Calculated properties

Lu<sub>2</sub>CaS<sub>4</sub> (Pnma), start: r²SCAN
functional: G0W0@r2SCAN
least direct gap by G0W0 from r2SCAN: 3.09 eV
excess of the least direct gap over the band gap by G0W0 from r2SCAN: 0.00 eV

ZnMg<sub>2</sub>Te<sub>3</sub> (Cc), start: r²SCAN
functional: G0W0@r2SCAN
least direct gap by G0W0 from r2SCAN: 3.53 eV
excess of the least direct gap over the band gap by G0W0 from r2SCAN: 0.00 eV